r2SCAN+rVV10 run on 2H-MoS₂, Ba_Mo center finished: Bader charge of the Ba atom (defect charge +1) = 1.25 e, Bader charge of the Ba atom (defect charge -2) = 1.12 e
r2SCAN run on zinc-blende SiC, Ba_C center finished: Bader charge of the Ba atom (defect charge +4) = 1.33 e, Bader charge of the Ba atom (defect charge +3) = 1.31 e, Bader charge of the Ba atom (defect charge +2) = 1.29 e, Bader charge of the Ba atom (defect charge +1) = 1.27 e
r2SCAN+rVV10 run on BaF₂(111) surface, top Ba atom (originally bonded to 7 F), lateral cell area of 1.48 nm² finished: Bader charge of the Ba atom = 1.72 e, length of the Ba atom's shortest bond to the surface = 2.64 Å
r2SCAN run on β-Ga₂O₃, Ba_Ga center, 4i Wyckoff site, 4 O neighbours, mean distance 1.85 Å (remark: this charge state isn't settled) finished: Bader charge of the Ba atom (defect charge +3) = 1.60 e